At the optB88-vdW level, Au2ZnSnTe4 (space group I-42m) (at the lattice parameters of Ag2ZnSnTe4) shows a theoretical VBM–CBM gap of 0.00 eV.
According to GW (G0W0 from HSE06), GaAlS2Se (space group Cm) has a theoretical VBM–CBM gap of 3.63 eV.